DFT results

At the HSE06 level, CsN3 [R-3m] shows a V/N of 28.2 Å^3/atom. According to HSE12, Ta3ZrW2 [P4/mmm] has a calculated band gap of 0.00 eV. According to HSEsol+SOC, HgZn4S4Te [R3m] has a calculated direct gap Eg,dir of 0.435 eV. According to HSE06, Al3Ga [Pm-3m] (remark: doubtful: it includes the strain energy of another functional's geometry) has an E_form of 0.03 eV per atom.